HSE gives T-GdTaO4 a calculated least direct gap of 6.39 eV and a calculated band gap with spin-orbit coupling of 6.11 eV.